Calculated properties

amorphous indium-zinc oxide (1:1 In:Zn), Zn atom (bonded to 4 O; 3.31 Å from the defect) at an O vacancy (charge 0; the missing O was bonded to 1 In and 3 Zn; nearest metals In at 1.7 Å, Zn at 1.7 Å, Zn at 1.7 Å, Zn at 2.6 Å and Zn at 3.3 Å) by LAK on r²SCAN geometries (remark: such values missed their lab check; a learned potential made the glass) → ⁶⁷Zn quadrupolar coupling constant C_Q 26.4 MHz
amorphous mixed oxide of indium, gallium and zinc in the atomic proportions 2:1:2, Zn atom (bonded to 4 O at 1.85 to 2.05 Å), non-defective cell, melt-quench realization 2 by LAK on r²SCAN geometries (remark: such values missed their lab check; a learned potential made the glass) → ⁶⁷Zn quadrupolar coupling constant C_Q -24.7 MHz
a-InGaZnO4 cooled at a rate of 270 × 10¹² K/s, Zn atom (bonded to 5 O; 3.98 Å from the defect) at interstitial H (charge -1; as H on metal; nearest metals Ga at 1.8 Å, Zn at 1.8 Å, Zn at 2.0 Å, Ga at 2.7 Å and In at 3.5 Å) by HSE06 on r²SCAN geometries (remark: such values missed their lab check; a learned potential made the glass; usually not the lowest form at this charge; the sign means little, as η is near 1) → ⁶⁷Zn quadrupolar coupling constant C_Q -17.3 MHz
amorphous Ga-Zn oxide (Ga:Zn = 1:5), Zn atom (bonded to 5 O; 3.81 Å from the defect) at an O vacancy holding one H (charge +1; as H on metal; the missing O was bonded to 1 Ga and 2 Zn; nearest metals Ga at 1.9 Å, Zn at 2.0 Å, Zn at 2.6 Å, Zn at 2.8 Å and Zn at 2.9 Å) by r2SCAN (remark: such values missed their lab check; a learned potential made the glass; includes a lasting rearrangement of the glass) → ⁶⁷Zn quadrupolar coupling constant C_Q 17.3 MHz, EFG tensor asymmetry 0.72
amorphous mixed oxide of indium, gallium and zinc in the atomic proportions 2:1:1, Zn atom (bonded to 4 O; 3.84 Å from the defect) at an O vacancy holding one H (charge +1; as H on metal; the missing O was bonded to 2 Ga and 1 Zn; nearest metals Ga at 1.8 Å, Zn at 1.9 Å, Ga at 2.6 Å, Ga at 2.7 Å and Ga at 3.7 Å) by LAK on r²SCAN geometries (remark: such values missed their lab check; a learned potential made the glass) → ⁶⁷Zn quadrupolar coupling constant C_Q 31.9 MHz
amorphous In-Zn oxide (In:Zn = 1:3), Zn atom (neighbours O at 1.94, 1.98 and 2.01 Å; H at 1.64 Å; nearest metal Zn at 2.90 Å; 1.64 Å from the defect) at an O vacancy holding one H (charge +1; as H on metal; the missing O was bonded to 2 In and 1 Zn; nearest metals Zn at 1.8 Å, In at 2.1 Å, Zn at 2.7 Å, In at 2.7 Å and Zn at 2.9 Å) by r2SCAN (remark: such values missed their lab check; a learned potential made the glass; includes a lasting rearrangement of the glass; the sign means little, as η is near 1) → ⁶⁷Zn quadrupolar coupling constant C_Q 13.4 MHz, EFG tensor asymmetry 0.92
amorphous mixed oxide of indium, gallium and zinc in the atomic proportions 1:3:6, Zn atom (bonded to 5 O at 1.90 to 2.19 Å), non-defective cell, melt-quench realization 3 by r2SCAN (remark: such values missed their lab check; a learned potential made the glass) → ⁶⁷Zn quadrupolar coupling constant C_Q 25.6 MHz, EFG tensor asymmetry 0.02
amorphous mixed oxide of indium, gallium and zinc in the atomic proportions 1:1:4, Zn atom (bonded to 4 O; 3.56 Å from the defect) at an O vacancy holding two H (charge 0; as two H on metals; the missing O was bonded to 4 Zn; nearest metals Zn at 1.9 Å, Zn at 2.0 Å, Zn at 2.1 Å, Zn at 2.1 Å and Zn at 3.7 Å) by r2SCAN (remark: such values missed their lab check; a learned potential made the glass; includes a lasting rearrangement of the glass) → ⁶⁷Zn quadrupolar coupling constant C_Q 28.1 MHz, EFG tensor asymmetry 0.06
amorphous mixed oxide of indium, gallium and zinc in the atomic proportions 1:1:2, Zn atom (bonded to 4 O at 1.91 to 2.05 Å), non-defective cell, melt-quench realization 5 by HSE06 on r²SCAN geometries (remark: such values missed their lab check; a learned potential made the glass; the sign means little, as η is near 1) → ⁶⁷Zn quadrupolar coupling constant C_Q -10.7 MHz
amorphous gallium-zinc oxide (1:2 Ga:Zn), Zn atom (bonded to 4 O at 1.91 to 2.06 Å), non-defective cell, melt-quench realization 1 by r2SCAN (remark: such values missed their lab check; a learned potential made the glass) → ⁶⁷Zn quadrupolar coupling constant C_Q 22.7 MHz, EFG tensor asymmetry 0.72
amorphous mixed oxide of indium, gallium and zinc in the atomic proportions 3:1:2, Zn atom (bonded to 4 O at 1.93 to 1.98 Å), non-defective cell, melt-quench realization 6 by r²SCAN with semicore states (remark: such values missed their lab check; a learned potential made the glass; the sign means little, as η is near 1) → ⁶⁷Zn quadrupolar coupling constant C_Q -21.4 MHz
amorphous mixed oxide of indium, gallium and zinc in the atomic proportions 1:3:2, Zn atom (neighbours O at 1.90, 1.90 and 1.96 Å; nearest metal Zn at 2.74 Å; 2.41 Å from the defect) at an O vacancy (charge +2; the missing O was bonded to 1 In, 1 Ga and 1 Zn; nearest metals Zn at 2.4 Å, In at 2.9 Å, Ga at 3.2 Å, Ga at 3.3 Å and Ga at 3.4 Å) by LAK on r²SCAN geometries (remark: such values missed their lab check; a learned potential made the glass) → ⁶⁷Zn quadrupolar coupling constant C_Q 49.9 MHz, EFG tensor asymmetry 0.41
amorphous In-Ga-Zn oxide (In:Ga:Zn = 3:1:1), Zn atom (bonded to 4 O; to 5 O without the defect; 2.34 Å from the defect) at an O vacancy holding two H (charge +2; as one H on metal and a hydroxyl; the missing O was bonded to 3 In; nearest metals In at 1.8 Å, In at 2.5 Å, In at 2.7 Å, Zn at 3.3 Å and In at 3.5 Å) by r2SCAN (remark: such values missed their lab check; a learned potential made the glass) → ⁶⁷Zn quadrupolar coupling constant C_Q 31.4 MHz, EFG tensor asymmetry 0.62
amorphous In-Ga-Zn oxide (In:Ga:Zn = 5:1:6), Zn atom (bonded to 4 O; 2.78 Å from the defect) at an O vacancy (charge +2; the missing O was bonded to 1 In, 1 Ga and 2 Zn; nearest metals Zn at 2.0 Å, Ga at 2.1 Å, In at 2.3 Å, Zn at 2.8 Å and Zn at 3.0 Å) by r2SCAN (remark: such values missed their lab check; a learned potential made the glass) → ⁶⁷Zn quadrupolar coupling constant C_Q 22.3 MHz, EFG tensor asymmetry 0.62
amorphous mixed oxide of indium, gallium and zinc in the atomic proportions 4:2:3, Zn atom (bonded to 3 O; 3.77 Å from the defect) at interstitial H (charge -1; as H on metal; nearest metals Zn at 1.6 Å, Zn at 2.0 Å, Ga at 2.5 Å, In at 3.2 Å and In at 3.2 Å) by r2SCAN (remark: such values missed their lab check; a learned potential made the glass; usually not the lowest form at this charge) → ⁶⁷Zn quadrupolar coupling constant C_Q 50.9 MHz, EFG tensor asymmetry 0.80